When Sb vacancy in Rb2Ba6Sb5HO (I4/mcm) is calculated with the study of a defect in HSE06 (with r2SCAN+rVV10's lattice and size correction), the distance of the Sb vacancy's deepest level from a band edge, by HSE06 is 0.46 eV and the defect's donor level by HSE06, below the conduction-band bottom is 0.46 eV.